Q: What does PBEsol give for vanadium aluminium carbide MAX phase?
A: The electrical resistivity of a square nanowire 8 nm wide at 300 K is 21.2 uOhm cm.

Task: estimate the PBEsol result for LaPtCd2 [Cmcm].
Answer: electrical resistivity of a square nanowire 8 nm wide at 300 K 29.9 uOhm cm

Q: What does PBEsol give for Sc3AlN [Pm-3m]?
A: The electrical resistivity of a square nanowire 8 nm wide at 300 K is 50.5 uOhm cm.

Q: What does PBEsol give for Cu2Sb [I4/mmm]?
A: The electrical resistivity of a square nanowire 8 nm wide at 300 K is 20.6 uOhm cm.

Q: What does PBEsol give for SrHf2N3 [P-3m1]?
A: The electrical resistivity of a square nanowire 8 nm wide at 300 K is 37.7 uOhm cm.

Q: What does PBEsol give for Ba2CdZn [Fm-3m]?
A: The electrical resistivity of a square nanowire 8 nm wide at 300 K is 35.9 uOhm cm.

Q: What does PBEsol give for NiZnAs [F4̄3m]?
A: The electrical resistivity of a square nanowire 8 nm wide at 300 K is 22.4 uOhm cm.

Task: estimate the PBEsol result for La2LuTh [P-3m1].
Answer: electrical resistivity of a square nanowire 8 nm wide at 300 K 63.7 uOhm cm

Task: estimate the PBEsol result for Mg2OsSi [P63/mmc].
Answer: electrical resistivity of a square nanowire 8 nm wide at 300 K 32.4 uOhm cm

Task: estimate the PBEsol result for Li₃PtSi [R3m].
Answer: electrical resistivity of a square nanowire 8 nm wide at 300 K 19.2 uOhm cm

Q: What does PBEsol give for Li₂PtH₂ [I4/mmm]?
A: The electrical resistivity of a square nanowire 8 nm wide at 300 K is 11.6 uOhm cm.

Task: estimate the PBEsol result for PdPtTe₂ [R3m].
Answer: electrical resistivity of a square nanowire 8 nm wide at 300 K 23.9 uOhm cm